{"formula": "Ca1 Ge5 P6 Se18", "sg": "P1", "xc": "HSE06, on the structure from r2SCAN+rVV10, of the electrons alone, at long wavelengths", "HSE06-calculated refractive-index anisotropy Δn": 0.241, "refractive index from the HSE06 hybrid functional": 2.790}